gaseous Si(O)MeF⁺, doublet, cation of: fluoro(methyl)oxosilicon by ωB97X-D3(BJ) => net Hirshfeld spin population (α − β) on Me 0.02, Hirshfeld spin population on the F atom 0.01
gaseous Si(O)MeF⁻, doublet, anion of: fluoro(methyl)oxosilicon by ωB97X-D3(BJ) => net Hirshfeld spin population (α − β) on Me 0.14, Hirshfeld spin population on the F atom 0.05
gaseous Si(O)MeCl⁻, doublet, anion of: chloro(methyl)oxosilicon by ωB97X-D3(BJ) => net Hirshfeld spin population (α − β) on Me 0.13, Hirshfeld spin population on the Cl atom 0.09
gaseous Zr(MeCp)Me(OMe), name: methoxo(methyl)(methylcyclopentadienyl)zirconium by ωB97X-D3(BJ) => net Hirshfeld spin population (α − β) on Me 0.02, Hirshfeld spin population of the methoxide ligand 0.01